Simulation summary

formula	space group	system	theory	remark	result	expt.
PtCoO2	R-3m, rhombohedral	neutral point defect Pt_Co, 28-atom supercell, elemental reference states	PBEsol	-	formation energy E_f 3.6 eV	-
ordered NiGe0.5Si0.5	P2_1, monoclinic	-	PET-OMat-S (machine-learned potential)	-	bulk modulus K 144 GPa	-
GeSi5N8	I-4	neutral Si vacancy (site 2 of 2), 28-atom cell, from the pure elements	PET-OMat-S (machine-learned potential)	-	formation energy E_f 9.7 eV	-
Co2NiSi6	P-3m1	(11-20) surface, 5.6 Å film	LDA	-	vacuum work function 5.1 eV	-
NaNCO	R3m	(11-20) surface, 5.2 Å film	HSE06@PBE	-	computed band gap Eg 5.7 eV	-
germanium	P-3m1, trigonal	neutral point defect V_Ge, 36-atom supercell	PBEsol	-	mean outward NN displacement Δr around the defect -0.365 Å; largest displacement magnitude among host-lattice atoms 0.457 Å	-
Cd3Hg3S3TeSe2 (10-10) surface	P31m, trigonal	12.8 Å thick film	PET-MAD-S 1.6 (machine-learned potential)	-	specific surface energy 0.2 J/m²	-
MnCo	P-6m2, hexagonal	-	PBEsol	-	average volume per atom 10 Å^3/atom	-
TiMo3S8	P-6m2	Nb substituting for Mo (site 2 of 2), 8.33% Nb	GFN1-xTB (tight binding)	doubtful: it relaxed to a cell whose proportions differ from the given one's by over 8%	density of states within about 0.4 eV of the Fermi energy 0.396 states/eV per atom	-
CsCl-type LiHg (110) surface	Pm-3m, cubic	9.2 Å thick film	PBEsol	-	specific surface energy 0.6 J/m²	-
GeBi2Te4	R3m, rhombohedral	2D form, 1L	rVV10	-	computed direct band gap 0.643 eV	bulk GeBi2Te4 (R-3m): band gap 0.18 eV
WSiC2 (11-20) surface	R3m, rhombohedral	9.3 Å thick film	PBE	-	density of states within about 0.2 eV of the Fermi energy 0.405 states/eV per atom	-
Na3Li2ReO6	C2	-	SevenNet-0 (machine-learned potential)	-	average volume per atom 11 Å^3/atom	-
ScInGe2O7	C2, monoclinic	-	LDA	-	CBM effective mass 0.36 mₑ	-
Ti6C5N	P-3m1, trigonal	-	r2SCAN	-	a-axis lattice constant 3.055 Å; c 14.94 Å	-
Mo5B2Si	Fmmm, orthorhombic	-	PBEsol	-	density of states within about 0.4 eV of the Fermi energy 0.615 states/eV per atom	-